Simulation summary

[r2SCAN+rVV10] GaLa₃Se₆ [#36]: B/G = 2.49, longitudinal wave speed c_L = 3.86 km s⁻¹, transverse speed of sound = 1.97 km s⁻¹, mean sound speed = 2.21 km s⁻¹, Debye temp. = 214 K, κ_ph,min = 0.46 W/m-K